First-principles data

When Ti4FeRh5 (P4/mmm) is calculated with DFT-r2SCAN, the magnetisation is 0.28 T and the spin polarisation at Fermi level is -15 %.

We ran DFT-r2SCAN on AgCu2F8 (I222) and found that its density is 4.51 g/cm³.

We ran DFT-HSE06 on Tl3Sc2US6 (C2/m) and found that its computed least direct gap is 0.94 eV.

We ran DFT-r2SCAN on HfNiIrGa (I-4m2) and found that its shear modulus is 50.8 GPa, its Young's modulus is 141 GPa, its Poisson ratio is 0.38, its density is 14 g/cm³, its hydrostatic bulk modulus is 200 GPa and its universal anisotropy index is 5.9.